formula	space group	case	method	remark	result
monoclinic HfO₂	-	pair made of lanthanum substituting for hafnium and tungsten substituting for hafnium, charge 0, spin 1/2, about C1 symmetry, nucleus: O with 1 W at 1.93 Å, 1 Hf at 2.09 Å and 1 La at 2.44 Å, 1.93 Å from the atom with the most spin	r2SCAN on HSE06 geometries	-	¹⁷O quadrupole coupling constant -3.18 MHz; Voronoi spin population of the atom 0.058 electrons
monoclinic O₂Zr	-	pair made of titanium substituting for zirconium and the fluorine interstitial, charge -2, spin 1/2, about C1 symmetry, nucleus: O with 2 Zr at 2.04 to 2.07 Å, 1 Ti at 2.13 Å and 1 F at 2.30 Å, 2.13 Å from the atom with the most spin	r2SCAN on HSE06 geometries	-	¹⁷O quadrupole coupling constant 2.51 MHz; Voronoi spin population of the atom 0.015 electrons
monoclinic Ga₂O₃	-	pair made of lithium substituting for gallium and tin substituting for gallium, charge +1, spin 1, on the Ga site with 4 O at a mean 1.84 Å and the Ga site with 6 O at a mean 2.00 Å, about Cs symmetry, nucleus: O with 2 Ga at 1.89 to 2.01 Å and 1 Li at 1.93 Å, with the most spin, mean of 2 alike	r2SCAN on HSE06 geometries	-	¹⁷O quadrupole coupling constant -10.8 MHz; Voronoi spin population of the atom 0.750 electrons
bixbyite In₂O₃	-	vanadium substituting for indium, charge 0, spin 1, on the In site with 6 O at a mean 2.19 Å, about C2 symmetry, nucleus: O with 1 V at 2.07 Å and 3 In at 2.17 to 2.25 Å, 2.07 Å from the atom with the most spin, mean of 2 alike	r2SCAN on HSE06 geometries	-	¹⁷O quadrupole coupling constant 1.88 MHz; Voronoi spin population of the atom 0.006 electrons
HfZrO4	Pc	F on O's site next to Sr on Hf's site, polar orthorhombic phase, Hf and Zr in alternate (001) planes, charge 0, spin 1/2, on the O site with 2 Hf and 1 Zr at a mean 2.11 Å, about C1 symmetry, nucleus: O with 1 Hf at 2.01 Å, 1 Zr at 2.14 Å, 1 O at 2.26 Å and 1 Sr at 2.52 Å, 2.26 Å from the atom with the most spin	r2SCAN on HSE06 geometries	this charge is never the stable one; the defect's images may have set the spin's place	¹⁷O quadrupole coupling constant -6.82 MHz; Voronoi spin population of the atom 0.437 electrons
MgO	-	pair made of sodium substituting for magnesium and titanium substituting for magnesium, charge 0, spin 1/2, about Cs symmetry, nucleus: O with 5 Mg at 2.11 to 2.13 Å and 1 Ti at 2.12 Å, 2.12 Å from the atom with the most spin	r2SCAN on HSE06 geometries	-	¹⁷O quadrupole coupling constant -0.68 MHz; Voronoi spin population of the atom 0.025 electrons
sapphire (Al₂O₃)	-	pair made of hafnium substituting for aluminum and yttrium substituting for aluminum, charge 0, spin 1/2, about C3 symmetry, nucleus: O with 3 Al at 1.84 to 1.98 Å and 1 Hf at 2.04 Å, 2.04 Å from the atom with the most spin, mean of 3 alike	PBEsol on HSE06 geometries	the sign means little, as η is near 1	¹⁷O quadrupole coupling constant 2.40 MHz
rutile O₂Ti	No. 136	pair made of fluorine substituting for oxygen and fluorine substituting for oxygen, charge +1, spin 1/2, about C1 symmetry, nucleus: O with 3 Ti at 1.86 to 2.02 Å, 2.02 Å from the atom with the most spin	DD-PBE0 on HSE06 geometries	this charge is never the stable one; the sign means little, as η is near 1	¹⁷O quadrupole coupling constant 1.14 MHz
A-type La₂O₃	-	pair made of the oxygen self-interstitial and the oxygen self-interstitial, charge -1, spin 1/2, about C1 symmetry, nucleus: O with 1 O at 1.44 Å and 4 La at 2.47 to 3.11 Å, part of the defect, 4.31 Å from the atom with the most spin	r2SCAN on HSE06 geometries	this charge is never the stable one	¹⁷O quadrupole coupling constant -17.7 MHz; Voronoi spin population of the atom 0.002 electrons
alpha-quartz O₂Si	No. 154	pair made of magnesium substituting for silicon and sulfur substituting for oxygen, charge -1, spin 1/2, about C1 symmetry, nucleus: O with 2 Si at 1.61 Å, 3.04 Å from the atom with the most spin	r2SCAN on HSE06 geometries	-	¹⁷O quadrupole coupling constant -5.08 MHz; Voronoi spin population of the atom 0.026 electrons
O₄SiZr	No. 141	pair made of yttrium substituting for zirconium and yttrium substituting for zirconium, charge -1, spin 1/2, about Cs symmetry, nucleus: O with 1 Si at 1.60 Å and 2 Zr at 2.15 to 2.30 Å, 2.65 Å from the atom with the most spin, mean of 2 alike	r2SCAN on HSE06 geometries	the sign means little, as η is near 1	¹⁷O quadrupole coupling constant 1.92 MHz
HfSiO4	I41/amd	Al on Si's site next to F on O's site, charge -1, spin 1/2, about Cs symmetry, nucleus: O with 1 Si at 1.63 Å and 2 Hf at 2.11 to 2.25 Å, 4.35 Å from the atom with the most spin, mean of 2 alike	DD-PBE0 on HSE06 geometries	this charge is never the stable one; the sign means little, as η is near 1	¹⁷O quadrupole coupling constant -2.83 MHz
cubic Y2O3	Ia-3	Ca on Y's site next to N on O's site, charge -1, spin 1/2, on the Y site with 6 O at a mean 2.28 Å, about C1 symmetry, nucleus: O with 3 Y at 2.21 to 2.27 Å and 1 Ca at 2.38 Å, 3.05 Å from the atom with the most spin	r2SCAN on HSE06 geometries	-	¹⁷O quadrupole coupling constant -1.26 MHz; Voronoi spin population of the atom 0.018 electrons
rutile O₂Sn	No. 136	pair made of nitrogen substituting for oxygen and zinc substituting for tin, charge +2, spin 1/2, about C1 symmetry, nucleus: O with 1 N at 1.35 Å and 2 Sn at 2.14 to 2.30 Å, 1.35 Å from the atom with the most spin	r2SCAN on HSE06 geometries	-	¹⁷O quadrupole coupling constant -11.1 MHz; Voronoi spin population of the atom 0.181 electrons
OZn	-	rhodium substituting for zinc, charge +1, spin 1, about C3v symmetry, nucleus: O with 3 Zn at 2.01 Å and 1 Rh at 2.07 Å, 2.07 Å from the atom with the most spin	r2SCAN on HSE06 geometries	-	¹⁷O quadrupole coupling constant -3.24 MHz; Voronoi spin population of the atom -0.003 electrons